Computed values

Crystal, Symmetry, Method, Calculated band-gap energy [eV]
cubic TiWMnFe, F4̄3m, r²SCAN, 0.0
rhombohedral GaPCl, R3̄m, r2SCAN+rVV10, 1.2
orthorhombic CrRu₆Ga₅, Cmmm, r²SCAN, 0.0
monoclinic Mg₂Ni₂Sn, C2/c, HSE06, 0.0
trigonal CsMnPuCl₆, P312, HSE06, 3.6
BiCdO2At, P21/m, HSE06, 2.5
tetragonal Cs₂PaI₂Cl₄, I4/mmm, HSE06, 3.3
cubic ThIrSb, F4̄3m, HSE06, 1.1